DFT results

PBEsol on HSE06 geometries run on monoclinic HfO2 [No. 14], La-W pair (La_Hf–W_Hf), charge -1, spin 1, about C1 symmetry, nucleus: Hf with 7 O at 2.04 to 2.24 Å, 3.38 Å from the atom with the most spin finished: Voronoi spin population of the atom = 0.011 electrons
r2SCAN on HSE06 geometries run on wurtzite GaN [P63mc], Ca on Ga's site, charge +1, spin 1, about Cs symmetry, nucleus: Ga with 4 N at 1.93 to 1.95 Å, 4.68 Å from the atom with the most spin, mean of 2 alike finished: Voronoi spin population of the atom = 0.003 electrons
HSE06 hybrid DFT run on 3C-SiC [F-43m], Ag on Si's site, 3C polytype, charge -1, spin 1, about C3v symmetry, nucleus: Si with 4 C at 1.81 to 1.90 Å, 3.8 Å from the atom with the most spin, mean of 3 alike finished: Voronoi spin population of the atom = 0.007 electrons, atomic s spin population ρs (PAW sphere) = 0.001 electrons, l = 1 component of the spin population in the atom's PAW sphere = 0.002 electrons, d-orbital spin population in the atom's PAW sphere = 0.002 electrons
r2SCAN on HSE06 geometries run on α-Al2O3 [R-3c], interstitial Ta, charge +2, spin 1/2, about Ci symmetry, nucleus: Al with 6 O at 1.80 to 2.01 Å, 2.9 Å from the atom with the most spin, mean of 2 alike (remark: this charge is never the stable one) finished: Voronoi spin population of the atom = 0.005 electrons
DD-PBE0 on HSE06 geometries run on indium phosphide (InP), Se-vacancy pair (Se_P–V_In), charge -1, spin 1/2, about Cs symmetry, nucleus: P with 3 In at 2.51 to 2.53 Å, 4.02 Å from the atom with the most spin, mean of 2 alike finished: Voronoi spin population of the atom = 0.029 electrons
r2SCAN on HSE06 geometries run on gallium phosphide (GaP), Si-vacancy pair (Si_Ga–V_P), charge -1, spin 1/2, about C1 symmetry, nucleus: Ga with 4 P at 2.36 to 2.37 Å, 3.99 Å from the atom with the most spin (remark: a lower, rearranged state exists) finished: Voronoi spin population of the atom = 0.024 electrons
r2SCAN on HSE06 geometries run on bixbyite In2O3 [No. 206], Mo-N pair (Mo_In–N_O), charge +1, spin 1/2, on the In site with 6 O at a mean 2.19 Å, about C1 symmetry, nucleus: Mo with 1 N at 1.76 Å and 5 O at 1.99 to 2.21 Å, part of the defect and with the most spin finished: Voronoi spin population of the atom = 0.858 electrons
DD-PBE0 on HSE06 geometries run on h-BN [No. 194], Al-Si pair (Al_B–Si_B), at the measured lattice, charge 0, spin 1/2, about C1 symmetry, nucleus: Si with 3 N at 1.68 to 1.71 Å, part of the defect and with the most spin finished: Voronoi spin population of the atom = 0.586 electrons
r2SCAN on HSE06 geometries run on HfSiO4 [I41/amd], P on Si's site next to Ti on Hf's site, charge -1, spin 1, about Cs symmetry, nucleus: Hf with 8 O at 2.12 to 2.31 Å, 3.6 Å from the atom with the most spin finished: Voronoi spin population of the atom = 0.009 electrons
HSE06 hybrid DFT run on monoclinic ZrO2, Mg-Ta pair (Mg_Zr–Ta_Zr), charge 0, spin 1/2, about C1 symmetry, nucleus: Mg with 6 O at 2.08 to 2.24 Å, part of the defect, 2.18 Å from the atom with the most spin (remark: this charge is never the stable one) finished: Voronoi spin population of the atom = -0.003 electrons, atomic s spin population ρs (PAW sphere) = -0.001 electrons, l = 1 component of the spin population in the atom's PAW sphere = -0.001 electrons
r2SCAN on HSE06 geometries run on C [Fd-3m], O on C's site next to Sn on C's site, charge -1, spin 1/2, about C1 symmetry, nucleus: C with 4 C at 1.48 to 1.56 Å, 1.48 Å from the atom with the most spin finished: Voronoi spin population of the atom = -0.001 electrons
HSE06 hybrid DFT run on gallium arsenide (GaAs), Se-H pair (Se_As–H_i), charge +1, spin 1/2, about C3v symmetry, nucleus: Ga with 4 As at 2.44 to 2.45 Å, 6.82 Å from the atom with the most spin, mean of 3 alike (remark: this charge is never the stable one) finished: Voronoi spin population of the atom = 0.012 electrons, atomic s spin population ρs (PAW sphere) = 0.003 electrons, l = 1 component of the spin population in the atom's PAW sphere = 0.006 electrons, d-orbital spin population in the atom's PAW sphere = 0.002 electrons
r2SCAN on HSE06 geometries run on diamond cubic Si [Fd-3m], Au on Si's site next to interstitial Cr, charge -1, spin 2, about Cs symmetry, nucleus: Au with 4 Si at 2.32 to 2.48 Å and 1 Cr at 2.59 Å, part of the defect, 2.59 Å from the atom with the most spin (remark: sensitive to the k-mesh) finished: Voronoi spin population of the atom = -0.100 electrons
DD-PBE0 on HSE06 geometries run on α-quartz SiO2, P-S pair (P_Si–S_O), charge 0, spin 1/2, about C1 symmetry, nucleus: Si with 3 O at 1.61 to 1.62 Å and 1 S at 2.06 Å, 3.32 Å from the atom with the most spin (remark: this charge is never the stable one) finished: Voronoi spin population of the atom = 0.008 electrons
DD-PBE0 on HSE06 geometries run on C-type Y2O3, Al-Si pair (Al_Y–Si_Y), charge 0, spin 1/2, on the Y site with 6 O at a mean 2.28 Å and the Y site with 6 O at a mean 2.28 Å, about C1 symmetry, nucleus: Y with 6 O at 2.20 to 2.72 Å, with the most spin (remark: this charge is never the stable one) finished: Voronoi spin population of the atom = 0.243 electrons
DD-PBE0 on HSE06 geometries run on rutile SnO2 [No. 136], Sc incorporated on the Sn sublattice, charge 0, spin 1/2, about Cs symmetry, nucleus: Sn with 6 O at 2.00 to 2.16 Å, 2.16 Å from the atom with the most spin finished: Voronoi spin population of the atom = -0.006 electrons
DD-PBE0 on HSE06 geometries run on zinc oxide (ZnO), Cu-Sn pair (Cu_Zn–Sn_Zn), charge +2, spin 1/2, about C1 symmetry, nucleus: Sn with 4 O at 1.95 to 1.96 Å, part of the defect, 3.49 Å from the atom with the most spin finished: Voronoi spin population of the atom = 0.000 electrons
DD-PBE0 on HSE06 geometries run on zinc-blende Si0.5Ge0.5 [No. 216], vanadium interstitial, an ordered alloy, charge +2, spin 3/2, about Td symmetry, nucleus: V with 4 Si at 2.51 Å and 6 Ge at 2.81 to 2.82 Å, part of the defect and with the most spin finished: Voronoi spin population of the atom = 2.251 electrons
HSE06 hybrid DFT run on beta-Si3N4, C-Ti pair (C_Si–Ti_Si), charge -3, spin 1/2, about C1 symmetry, nucleus: Si with 4 N at 1.67 to 1.76 Å, 3.03 Å from the atom with the most spin finished: Voronoi spin population of the atom = 0.004 electrons, atomic s spin population ρs (PAW sphere) = 0.003 electrons, l = 1 component of the spin population in the atom's PAW sphere = 0.001 electrons, d-orbital spin population in the atom's PAW sphere = 0.001 electrons
r2SCAN on HSE06 geometries run on monoclinic Ga2O3, Ag incorporated on the Ga sublattice, charge +1, spin 1/2, on the Ga site with 6 O at a mean 2.00 Å, about C1 symmetry, nucleus: Ag with 6 O at 1.98 to 2.22 Å, part of the defect, 2.15 Å from the atom with the most spin finished: Voronoi spin population of the atom = 0.316 electrons
DD-PBE0 on HSE06 geometries run on InGaZnO4 [P2/m], Li on Zn's site next to W on In's site, Ga and Zn ordered in rows, charge +1, spin 1/2, on the In site with 6 O at a mean 2.19 Å, about C1 symmetry, nucleus: W with 6 O at 1.85 to 2.08 Å, part of the defect and with the most spin (remark: sensitive to the k-mesh) finished: Voronoi spin population of the atom = 0.767 electrons
r2SCAN on HSE06 geometries run on rutile (TiO2), Pt incorporated on the Ti sublattice, charge +2, spin 1, about C1 symmetry, nucleus: Pt with 6 O at 1.91 to 1.97 Å, part of the defect, 1.91 Å from the atom with the most spin finished: Voronoi spin population of the atom = 0.515 electrons
PBEsol on HSE06 geometries run on aluminum nitride (AlN), Co incorporated on the Al sublattice, charge 0, spin 2, about Cs symmetry, nucleus: Co with 4 N at 1.93 to 1.96 Å, part of the defect and with the most spin (remark: not a gapped ground state in this method) finished: Voronoi spin population of the atom = 2.737 electrons
HSE06 hybrid DFT run on ordered Hf0.5Zr0.5O2 [No. 7], Sc-Si pair (Sc_Hf–Si_Hf), polar orthorhombic phase, Hf and Zr in alternate (001) planes, charge 0, spin 1/2, about C1 symmetry, nucleus: Si with 6 O at 1.76 to 1.88 Å, part of the defect, 1.76 Å from the atom with the most spin (remark: a lower, rearranged state exists) finished: Voronoi spin population of the atom = -0.013 electrons, atomic s spin population ρs (PAW sphere) = -0.004 electrons, l = 1 component of the spin population in the atom's PAW sphere = -0.008 electrons, d-orbital spin population in the atom's PAW sphere = -0.002 electrons
DD-PBE0 on HSE06 geometries run on Ge, C interstitial, at the measured lattice, charge +1, spin 1/2, about C2v symmetry, nucleus: Ge with 4 Ge at 2.43 to 2.45 Å, 3.44 Å from the atom with the most spin, mean of 4 alike finished: Voronoi spin population of the atom = 0.028 electrons
HSE06 hybrid DFT run on hexagonal La2O3 [No. 164], Y-Zr pair (Y_La–Zr_La), charge 0, spin 1/2, about Cs symmetry, nucleus: La with 7 O at 2.39 to 2.79 Å, 3.5 Å from the atom with the most spin, mean of 2 alike (remark: this charge is never the stable one) finished: Voronoi spin population of the atom = 0.069 electrons, l = 1 component of the spin population in the atom's PAW sphere = 0.002 electrons, d-orbital spin population in the atom's PAW sphere = 0.028 electrons, f-electron spin density integrated over the atomic PAW sphere = 0.008 electrons